A (001)-oriented surface of GaCo2Dy2 (space group Immm, orthorhombic) was studied in r2SCAN, where its non-dissociative CH4 adsorption energy with the r2SCAN functional equals -0.14 eV.

A (110)-oriented surface of Ni3Hf3Sb4 (space group I-43d, cubic) was studied in r2SCAN, where its non-dissociative CH4 adsorption energy with the r2SCAN functional equals -0.26 eV.

Within r2SCAN, a (100)-oriented surface of Pr2C2I (space group C2/c, monoclinic) is found to have a non-dissociative CH4 adsorption energy with the r2SCAN functional of -0.23 eV.

Within r2SCAN, the (10-11) surface of ZrPd2P2 (space group P-3m1) is found to have a non-dissociative CH4 adsorption energy with the r2SCAN functional of -0.11 eV.

The (20-3) surface of InSb2S4I (space group C2/m) was studied in r2SCAN, where its non-dissociative CH4 adsorption energy with the r2SCAN functional equals -0.06 eV.

Within r2SCAN, the (010) surface of Ag2HgSiTe3Se (space group Cm) is found to have a non-dissociative CH4 adsorption energy with the r2SCAN functional of -0.12 eV.

A (130)-oriented surface of Sc4CaO6 (space group Cmcm, orthorhombic) was studied in r2SCAN, where its non-dissociative CH4 adsorption energy with the r2SCAN functional equals -0.19 eV.

Within r2SCAN, a (001)-oriented surface of Nb2Li6O7 (space group P-1, triclinic) is found to have a non-dissociative CH4 adsorption energy with the r2SCAN functional of -0.17 eV.

A (10-12)-oriented surface of CuBaP (space group P63/mmc, hexagonal) was studied in r2SCAN, where its non-dissociative CH4 adsorption energy with the r2SCAN functional equals -0.18 eV.

A (0001)-oriented surface of Ni8Ta5 (space group R-3m, rhombohedral) was studied in r2SCAN, where its non-dissociative CH4 adsorption energy with the r2SCAN functional equals -0.26 eV.

A (111)-oriented surface of Zn2Zr4O (space group Fd-3m, cubic) was studied in r2SCAN, where its non-dissociative CH4 adsorption energy with the r2SCAN functional equals -0.13 eV.

A (100)-oriented surface of Y2SiTe (space group I41/amd, tetragonal) was studied in r2SCAN, where its non-dissociative CH4 adsorption energy with the r2SCAN functional equals -0.18 eV.

A (01-12)-oriented surface of Al2CuY (space group R-3m, rhombohedral) was studied in r2SCAN, where its non-dissociative CH4 adsorption energy with the r2SCAN functional equals -0.33 eV.

A (101)-oriented surface of Al3Hf2 (space group Fdd2, orthorhombic) was studied in r2SCAN, where its non-dissociative CH4 adsorption energy with the r2SCAN functional equals -0.29 eV.

A (011)-oriented surface of Ni4Sc5Ge6 (space group Immm, orthorhombic) was studied in r2SCAN, where its non-dissociative CH4 adsorption energy with the r2SCAN functional equals -0.19 eV.

A (010)-oriented surface of Nd2SiS (space group Cmcm, orthorhombic) was studied in r2SCAN, where its non-dissociative CH4 adsorption energy with the r2SCAN functional equals -0.11 eV.